optB88-vdW//rev-vdW-DF2 predicts that CHCHCHCHCHO on Ni(111) (remark: the same calculation in rev-vdW-DF2 missed its lab check) has an E_f [CH4(g)/H2O(g)/H2(g) reference] of 5.00 eV.